Simulation summary

crystal & space group & case & theory & minimum optical phonon frequency ω$_{min}$ at the Γ point (imaginary modes negative) [1/cm] \\
\hline
tetragonal Zn$_{2}$STe & P$\bar{4}$m2, no. 115 & ε$_{biax}$ = -2.25% in the (110) plane, all other strains zero & PET-OMAD-S (machine-learned potential) & 62.69 \\
InP & - & biaxially strained by +1% in the (001) plane & PET-OMat-S (machine-learned potential) & 278.8 \\
wurtzite CdSe & - & - & PBEsol & 29.84 \\
rhombohedral Al$_{2}$AsSb & R3m, no. 160 & ε$_{biax}$ = +1.5% in the (0001) plane, all other strains zero & PBE & 61.85 \\